DFT results

YMgIr₂Ga₂ (P3̄m1, trigonal) by r2SCAN meta-GGA -> zz component of the Ga electric-field-gradient tensor in its principal axis system 7.58 ×10²¹ V/m², asymmetry parameter of the electric field gradient at Ga 0.00, magnitude of e²qQ/h at the Ga site 31.3 MHz, maximum gallium nuclear quadrupole resonance (NQR) frequency 15.7 MHz
Bi₂ZnZrO₆ (R3, rhombohedral) by r2SCAN meta-GGA -> average Bi Bader charge 1.92 e, average Zn Bader charge 1.37 e, average Zr Bader charge 2.60 e, average O Bader charge -1.30 e
CeNiSn2 (Cmcm) by r2SCAN meta-GGA -> zz component of the Ni electric-field-gradient tensor in its principal axis system -0.94 ×10²¹ V/m², asymmetry parameter of the electric field gradient at Ni 0.26, magnitude of e²qQ/h at the Ni site 3.67 MHz, maximum nickel nuclear quadrupole resonance (NQR) frequency 1.86 MHz
YRuIn₅ (P4/mmm, tetragonal) by r2SCAN meta-GGA -> maximum ρλ over the transport axes 21.2 ×10⁻¹⁶ Ω m²
FeNi₃Pd₄ (C2/m, monoclinic) by r2SCAN meta-GGA -> formation energy -0.03 eV atom⁻¹
CaTiNbIr₂ (I4̄m2, tetragonal) by r2SCAN meta-GGA -> distance between the nearest niobium and iridium atoms 2.56 Å, distance between the nearest titanium and iridium atoms 2.56 Å, distance between the nearest calcium and iridium atoms 3.34 Å
K₂PmTbO₄ (P2/m, monoclinic) by r2SCAN meta-GGA -> electron m* at 18° relative to the c axis 0.66 m_0, conduction-band effective mass normal to that direction 0.76 m_0
AcRh₂Si (Cmcm, orthorhombic) by r2SCAN meta-GGA -> Re ε_r at 633 nm wavelength 2.4, imaginary part of the relative permittivity at 633 nm 20
Bi2WO4(TeO3)2 (C2/c) by r2SCAN+rVV10 -> average Bi Bader charge 2.09 e, average W Bader charge 3.08 e, average Te Bader charge 2.40 e, average O Bader charge -1.21 e
RbNaSeO₄ (P6₃, hexagonal) by HSE06 hybrid DFT -> calculated bandgap energy 5.76 eV
La₈BiSb₅ (I4̄, tetragonal) by r2SCAN+rVV10 -> average Bader volume of La 25.8 Å3, average Bader volume of Bi 43.0 Å3, average Bader volume of Sb 41.5 Å3
CsLiThS₃ (Cmcm, orthorhombic) by r2SCAN+rVV10 -> m_e* 1.00 m_0
Ca₂FeIr₂ (Immm, orthorhombic) by r2SCAN meta-GGA -> net magnetic moment μ 0.00 μB/atom
CsRb₂YCl₆ (P2₁/c, monoclinic) by r2SCAN+rVV10 -> calculated minimum direct energy gap 5.86 eV
La₂Ru₃B₅ (C2, monoclinic) by r2SCAN meta-GGA -> intraband plasma frequency 1.99 eV, rms band velocity at the Fermi level 2.03 ×10⁵ m/s, λ × ρ_0 30.6 ×10⁻¹⁶ Ω m², minimum unscreened plasma frequency 1.24 eV, largest principal plasma frequency 2.66 eV, best-axis ρλ 21.2 ×10⁻¹⁶ Ω m²
Ba₂CaAg (P4mm, tetragonal) by r2SCAN meta-GGA -> intraband plasma frequency 2.35 eV, rms band velocity at the Fermi level 4.35 ×10⁵ m/s, λ × ρ_0 41.1 ×10⁻¹⁶ Ω m², minimum unscreened plasma frequency 1.45 eV, largest principal plasma frequency 2.69 eV, best-axis ρλ 31.4 ×10⁻¹⁶ Ω m²
C₅H₇N₁₁O₆ (P1̄, triclinic) by r2SCAN+rVV10 -> formation energy -0.06 eV atom⁻¹
Fe2Sn (Pnma) by HSE06 hybrid DFT -> calculated bandgap energy 0.00 eV
La₂NSe (R3m, rhombohedral) by r2SCAN meta-GGA -> Se 4p PDOS per atom integrated over occupied states 4.5, Se 4p-band center vs. E_F (occupied states) -3.43 eV
Hf₂Co₃CuAl₂ (P3m1, trigonal) by r2SCAN meta-GGA -> Hf 5d PDOS per atom integrated over occupied states 3.2, Hf 5d-band center vs. E_F (occupied states) -2.36 eV, Co 3d PDOS per atom integrated over occupied states 7.8, Co 3d-band center vs. E_F (occupied states) -2.04 eV, Cu 3d PDOS per atom integrated over occupied states 9.6, Cu 3d-band center vs. E_F (occupied states) -3.63 eV
double perovskite Ba₂CoMoO₆ by r2SCAN+U -> energy above the convex hull 0.0 meV per atom, crystallographic density D_x 6.56 g/cm3
Zr₂Fe₂RhIrAl₂ (P4̄m2, tetragonal), 57Fe Mössbauer spectrum by r2SCAN meta-GGA -> average isomer shift relative to α-Fe 0.31 mm/s
CaCu₄In₈ (I4/mmm, tetragonal) by r2SCAN meta-GGA -> g(E_F) 0.31 per eV per atom
Cs₂HgCoCl₆ (Fm3̄m, cubic) by r2SCAN+U+rVV10 -> calculated bandgap energy 1.18 eV
RbPb2YCl8 (P2/m) by r2SCAN+rVV10 -> density of states effective mass for electrons 1.0 m_0, effective DOS N_c (T = 300 K) 2.6e+19 per cm³, ΔE to next CB 0.45 eV, hole effective mass 2.2 m_0, density of states effective mass of holes 2.6 m_0, effective density of states for holes at room temperature 1e+20 per cm³
KCd₂MoF₈ (P2/m, monoclinic) by r2SCAN+U -> density of states effective mass for electrons 0.39 m_0, effective DOS N_c (T = 300 K) 6.1e+18 per cm³, energy of the next same-spin conduction band above the lowest conduction band 2.08 eV, energy separation to the opposite-spin conduction band minimum 0.07 eV, hole effective mass 27 m_0, density of states effective mass of holes 10 m_0
Ba₆PdPt₂Ag (R3, rhombohedral) by r2SCAN meta-GGA -> elastic modulus c15 -0.9 GPa
beta-zirconium nitride iodide by r2SCAN+SOC -> valence-band spin-splitting energy 0.00 meV, coefficient α of the SOC-induced valence-band spin splitting 0.00 eV Å, CB spin splitting 0.00 meV, conduction band spin splitting parameter α_c 0.00 eV Å
Y₃MgAu₃In₂ (Amm2, orthorhombic) by r2SCAN meta-GGA -> maximum ρλ over the transport axes 46.6 ×10⁻¹⁶ Ω m²
Sr2ZnMoO6 (C2/m) by r2SCAN meta-GGA -> energy above the convex hull 3 meV per atom, cohesion energy 5.37 eV atom⁻¹, crystallographic density D_x 5.78 g/cm3
Pb₃Ga₃SbSi₂O₁₄ (P321, trigonal), 121Sb Mössbauer spectrum by r2SCAN meta-GGA -> isomer shift (IS) at the Sb site relative to InSb 8.30 mm/s, antimony nuclear quadrupole coupling e²Qq 1.47 mm/s, zz component of the Sb electric-field-gradient tensor in its principal axis system -3.35 ×10²¹ V/m², asymmetry parameter of the electric field gradient at Sb 0.00
ZrTi₅Fe₆ (Cmmm, orthorhombic) by r2SCAN meta-GGA -> Re ε_r at 633 nm wavelength 20, imaginary part of the relative permittivity at 633 nm 35